Calculated properties

## titanium silicon carbide (space group #194), Na diffusion via vacancies, replacing silicon, with a silicon-site vacancy as its partner
r2SCAN meta-GGA results
Q<sub>Bader</sub>(Na), lowest-energy state: 0.69 e
μ(Na) in the lowest-energy state: 0.1 μ_B
defect relaxation volume in the ground state: 7.8 Å³
minimum Na-Ti distance in the ground state: 2.78 Å
minimum Na-Si distance in the ground state: 3.01 Å
minimum Na-C distance in the ground state: 3.60 Å

## interstitially incorporated Na in amorphous W<sub>36</sub>Si<sub>14</sub>N<sub>50</sub>, starting positions at the largest voids, after relaxation, mean over sites
r2SCAN meta-GGA results
remark: a learned potential made the glass
Q<sub>B</sub>(Na), relaxed site: 0.86 e
Bader volume of Na at rest: 8.0 Å³
magnetic moment of Na at rest: 0 μ_B
shortest interatomic distance from Na after relaxation: 2.26 Å